- HF at Al-terminated TiAl(110) (γ phase) precovered by 21.2 F per nm², 1.37 nm² cell: optB88-vdW//rev-vdW-DF2 (remark: the same calculation in rev-vdW-DF2 missed its lab check on clean surfaces; the surface itself rearranges; an adsorbed state may be short-lived; the layer has a lower arrangement that the search missed; may include a further rebuilding of the surface; the layer is metastable) adsorption energy E<sub>ads</sub> (negative = bound) -0.63 eV
- α-cristobalite SiO<sub>2</sub>(101) slab bearing 4.9 single silanols (≡Si-OH) per square nanometer of surface, band of the Si-O stretch of OH bonded to Hf and Si (one mode per cell) at the reacting site before the step O-HfCl3* + MeOH → O-HfCl2(OMe)* + HCl (earlier: HfCl4 binds at O-H and loses Cl as HCl), 1.6 nm² cell: DFT (PBEsol) (remark: not checked against measurements; less sure, as it couples to atoms that were held) infrared intensity per cell for polarization perpendicular to the surface 47 km/mol
- B-Nb2O5 [C2/c], Co on Nb's site: HSE06 hybrid DFT nearest-neighbor Co-O distance (charge state +5) 1.77 Å, Co dopant offset from the lattice site at q = +5 1.40 Å, nearest-neighbor Co-O distance (charge state +4) 1.74 Å, Co dopant offset from the lattice site at q = +4 1.54 Å, nearest-neighbor Co-O distance (charge state +3) 1.76 Å, Co dopant offset from the lattice site at q = +3 1.47 Å
- interstitial H near the interface of Si2N2O on Si(001), 0.4 Å into the amorphous Si2N2O from interface 2, bonded to 1 N at charge +1, bonded to 1 N at charge -1: HSE06 hybrid DFT (remark: one site in one model; one charge is only metastable; the H stays a proton, with its electrons on the stack's own atoms; this method missed its lab check; includes rebonding) offset ΔQ of the potential energy minima in the configuration coordinate diagram, +1/-1 11.2 amu^½ Å